DFT results

Task: estimate the DD-r2SCAN result for interstitial H next to interstitial O in monoclinic ZrO2 [P21/c] (in its lowest form at each charge) (remark: the pair may not be bound; not checked against measurements).
Answer: lowest principal elastic dipole moment at charge -3 and EF = Ev (positive sign: defect expands the lattice) 2.5 eV, middle eigenvalue of the elastic dipole tensor, charge state -3, EF at the valence band maximum (positive for lattice expansion) 12.2 eV and largest eigenvalue of the defect force-dipole tensor at charge -3, with the Fermi level at the valence band edge (positive when the defect expands the lattice) 17.1 eV